{"compound": "double perovskite Ba₂UZnO₆", "system": "neutral antisite U on the Ba sublattice, 40-site supercell, all Δμ = 0 relative to the elemental phases", "method": "MACE-MPA-0+D3(BJ) (machine-learned potential)", "defect formation energy [eV]": 1.1}
{"compound": "Cd2ZnS2Se", "space_group": "Cm", "system": "neutral Cd-on-Zn antisite (site 1 of 2), 24-atom cell, from the pure elements", "method": "WC", "remark": "doubtful: it includes the strain energy of another functional's geometry", "defect formation energy [eV]": 0.1}
{"compound": "YScN₂", "space_group": "No. 160", "system": "neutral Sc vacancy defect (site 2 of 4), 48-site supercell, all Δμ = 0 relative to the elemental phases", "method": "r²SCAN+D3(BJ)", "defect formation energy [eV]": 10.4}
{"compound": "MgRu₂Sn₂", "space_group": "No. 127", "system": "neutral Ru vacancy defect, 30-site supercell, all Δμ = 0 relative to the elemental phases", "method": "HSE06", "remark": "doubtful: it includes the strain energy of another functional's geometry", "defect formation energy [eV]": 0.4}